compound, space group, theory, remark, formation energy from the elements [eV/atom]
CsRb3S2, P-4m2, SevenNet-l3i5 (machine-learned potential), -, -1.0
SrPt4Ag, No. 216, WC, doubtful: it includes the strain energy of another functional's geometry, -0.4
Sr2InRh3O8, No. 160, SevenNet-l3i5 (machine-learned potential), -, -1.4
ordered Mg0.375Zn0.625S, No. 156, r2SCAN+D3(BJ)+SOC, doubtful: it includes the strain energy of another functional's geometry, -1.3